{"compound": "ordered Hf0.5Ti0.5O2", "space_group": "P2_1", "system": "+1% axial strain along [100] at fixed cross-section", "method": "PBE", "remark": "doubtful", "mean electron mass [m_e]": 4.18}